Computed values

free-standing Hf0.5Zr0.5O2 slab (parent phase: tetragonal P42/nmc, orientation: (110), cation layers: 8), indexed on a 3.6 × 3.6 × 5.2 Å cell, Hf and Zr in alternate planes, with 2 H2O taken up on each face per 26 Å² cell by PBEsol on r2SCAN+rVV10 geometries (remark: not checked against measurements; it may have no barrier to the lower form; sensitive to the arrangement of H; only metastable) => absolute electrostatic potential energy difference between the vacuum regions on either side of the slab 0.00 eV
free-standing ZrO2 slab (parent phase: tetragonal P42/nmc, orientation: (110), cation layers: 6), indexed on a 3.6 × 3.6 × 5.2 Å cell, with 3 H2O taken up on each face per 26 Å² cell by PBEsol on r2SCAN+rVV10 geometries (remark: not checked against measurements; some molecules are loosely bound and turn easily; sensitive to the arrangement of H) => absolute electrostatic potential energy difference between the vacuum regions on either side of the slab 0.00 eV